First-principles data

When the reaction WOBr3* → WOBr2* + Br* on W(110) is calculated with rev-vdW-DF2 (remark: the barrier may be too low, as DFT didn't follow the whole path; the path may not begin at the reactant's pose; DFT didn't follow the whole path), the W-Br distance in the transition state (breaking bond) is 2.78 Å, the magnitude of the transition state's imaginary frequency (rigid slab) is 12 cm-1, the net Bader charge on the adsorbate in the transition state is -1.55 e and the zero-point correction to the forward barrier is -0.01 eV.

We ran rev-vdW-DF2 on *WBr5 + *SiCl3 → *WBr4 + *SiBrCl3 on Si-terminated tetragonal-phase WSi2(112) (remark: further bonds break past the saddle) and found that its W-Br distance in the transition state (breaking bond) is 3.21 Å, its Br-Si distance in the transition state (forming bond) is 3.26 Å, its magnitude of the transition state's imaginary frequency (rigid slab) is 70 cm-1, its net Bader charge on the adsorbate in the transition state is -2.08 e and its zero-point correction to the forward barrier is -0.01 eV.